A surface N atom (bonded to 2 H and Si, and to Ti of the adsorbate; donating 2 H bonds to N; 0.8 Å below the adsorbate-free surface's top heavy atom) beside intact adsorbed Ti(NMe2)4 on amorphous Si3N4 slab terminated by NH2 (4.3 nm⁻²) and NH (4.3 nm⁻²) (adsorbed at a surface density of 0.86 × 10¹⁴ per cm²) was studied in r2SCAN+rVV10 (remark: one small patch, and a learned potential made the glass; the surface is metastable, as it has a lower form; partly dissociated, with a bond stretched by over 18%; a bond of the surface opens), where its minimum N–H bond length equals 1.02 Å, its N-H bond length (max) equals 1.04 Å, its bond length d(N-Si) equals 1.75 Å, its d(N–Ti_ads) equals 2.30 Å and its H-to-acceptor separation in the shortest hydrogen bond donated to nitrogen equals 1.81 Å.